DFT results

With HSE06 on r2SCAN+rVV10 geometries, we obtain for a free-standing (100) film of 6 cation layers cut from polar orthorhombic (Pca21) Hf0.5Zr0.5O2 (polar axis c, Hf and Zr in alternate planes, with 1 × (O replaced by NH) on each face per 26 Å² cell) (remark: not checked against measurements; sensitive to the arrangement of H; the k-mesh can miss a band edge) an ionisation energy (polarization's positive face) of 6.07 eV, an ionisation energy (polarization's negative face) of 6.29 eV, an electron affinity (polarization's positive face) of 2.14 eV, an electron affinity (polarization's negative face) of 2.35 eV and a calculated band gap (counting any surface states) of 3.94 eV.
With r2SCAN+rVV10, we obtain for a free-standing ZrO₂ slab (parent phase: polar orthorhombic Pca21, orientation: (100), cation layers: 6) (polar axis c, 1×2 cell, bare, doped with 2 N for O and 1 O vacancy per 51 Å² cell, dopants in the outermost cation layer) (remark: not checked against measurements; the doped film is only metastable; the k-mesh can miss a band edge) an ionisation energy (face near the dopants) of 6.67 eV, an ionisation energy (far face) of 7.25 eV, an electron affinity (face near the dopants) of 3.32 eV, an electron affinity (far face) of 3.90 eV and a calculated band gap (counting any surface states) of 3.35 eV.
Calculations on a free-standing HfO₂ slab (parent phase: polar orthorhombic Pca21, orientation: (011), cation layers: 8) (polar axis c, in-plane lattice relaxed, with areas as cut, with 1 × (OH⁻ added on the positive face and H⁺ added on the negative face) per 37 Å² cell) with one-shot HSE06 on r2SCAN+rVV10 orbitals and geometries (remark: not checked against measurements; sensitive to the arrangement of H; the k-mesh can miss a band edge) yield an ionisation energy (polarization's positive face) of 7.85 eV, an ionisation energy (polarization's negative face) of 6.83 eV, an electron affinity (polarization's positive face) of 2.21 eV, an electron affinity (polarization's negative face) of 1.19 eV and a calculated band gap (counting any surface states) of 5.64 eV.